Computed values

Formula, Symmetry, System, Theory, Remark, Result, lab value
Ca2VN3, Cmc21, "neutral N vacancy (5-fold site), 36-atom cell, from the pure elements", MACE-MPA-0 (machine-learned potential), -, E_f 2.94 eV, -
Au5CuBi, P4/mmm, "Ag-on-Cu substitution (AgCu), on 1 of 4 sublattice sites", r2SCAN+rVV10, -, mean density of states in a window of roughly ±0.4 eV centred on E_F 0.334 states/eV per atom, -
ceria (CeO2), -, "(110)-oriented surface, 9.5 Å thick film", r2SCAN+D4, -, E_surf 1.38 J m⁻², "CeO2 (Fm-3m): mean surface energy = 0.86 J/m² (surface enthalpy, hydrated surface, averaged over facets, calorimetry on nanoparticles)"
Mn2SCl2, C2/m, "neutral Cl monovacancy (VCl), 30 atoms per supercell", DFT (r2SCAN), -, calculated widest band gap in the vicinity of the Fermi level 2.208 eV; calculated HOMO-LUMO gap 0.000 eV, -
Rb2SiH5F, I4mm, "neutral Rb monovacancy (VRb), 36 atoms per supercell", SOGGA, "doubtful: the moment doesn't fit the electron count, so bands are partly filled on this k-mesh", calculated widest band gap in the vicinity of the Fermi level 2.783 eV; calculated HOMO-LUMO gap 0.000 eV, -
ZrMoN2, R-3, "Sc substituting for Zr (site 2 of 2), 1 in 12", TM, -, mean density of states in a window of roughly ±0.4 eV centred on E_F 0.319 states/eV per atom, -
MoPAs, C2/m, "Te-on-P substitution (TeP), on 1 of 12 sublattice sites", hybrid DFT (HSE06), -, mean density of states in a window of roughly ±0.4 eV centred on E_F 0.203 states/eV per atom, -
ZrWCoSi2, I-4m2, -, DFT-PBEsol, -, a-axis lattice constant 3.731 angstrom; length of lattice vector c 10.72 angstrom, -
Cr2ZnC, R-3m, "(11-20)-oriented surface, 5.6 Å thick film", DFT-PBEsol, -, net magnetic moment μ 0.49 Bohr magnetons per atom, -
Sc4AsS3, I4/mmm, "neutral Sc vacancy (next to 1 As and 5 S), 32-atom cell", hybrid DFT (HSE06), -, mean density of states in a window of roughly ±0.4 eV centred on E_F 0.336 states/eV per atom, -
YSc2Pd4In, R-3m, -, DFT (LDA), -, mean density of states in a window of roughly ±0.4 eV centred on E_F 0.614 states/eV per atom, -
Bi2Sb4Se4Te5, P1, "neutral Sb vacancy (site 2 of 4), 30-atom cell, from the pure elements", rVV10, -, E_f 1.65 eV, -
Ba3SiS5, P-43m, -, r2SCAN+D3(BJ), -, ΔH_f -1.99 eV/atom, -
strontium trisulfide, P-421m, -, PET-MAD-S 1.6 (machine-learned potential), -, K_0 43 GPa, -
UHg2, P6/mmm, "(10-10)-oriented surface, 17.6 Å thick film", hybrid DFT (HSE06), -, calculated band gap 0.00 eV, -
LaAu4, I4/mmm, "(001)-oriented surface, 9.7 Å thick film", r2SCAN+SOC, -, calculated band gap 0.00 eV, -
In5Ga2As7, I-4m2, "neutral As vacancy (site 2 of 4), 28-atom cell, from the pure elements", r2SCAN+D4, doubtful: it includes the strain energy of another functional's geometry, E_f 2.92 eV, -
WIr2In, P4/mmm, "(110)-oriented surface, 12.1 Å thick film", hybrid DFT (HSE06), doubtful: it includes the strain energy of another functional's geometry, E_surf 2.35 J m⁻², -
KMnTe2, I-4m2, "(100)-oriented surface, 4.3 Å thick film", vdW-DF-C09, -, WF 4.48 eV, -
Rh2In5, C2/m, "(110) surface, 11.1 Å film", BEEF-vdW, -, WF 4.38 eV, -
HfNb2B4, Immm, "(010) surface, 8.3 Å film", rMS-RPBEl, -, calculated band gap 0.00 eV, -
RbTl2NbSe4, I-42m, -, PET-OMat-S (machine-learned potential), -, cell volume per atom 34.5 A^3/atom, -
MoVS3Te, P-6m2, -, PBEsol+DMFT, -, largest persistent d-electron local moment in the paramagnet 0.539 Bohr magnetons; largest equal-time local magnetic moment of any d shell 1.832 Bohr magnetons, -
CoPt2, I41/amd, "(001)-oriented surface, 17.2 Å thick film", DFT (r2SCAN), -, net magnetic moment μ 0.94 Bohr magnetons per atom, -